Calculated properties

orthorhombic Li$_8$ZrSnO$_8$ (Amm2) by GLLB-SC → computed bandgap 6.24 eV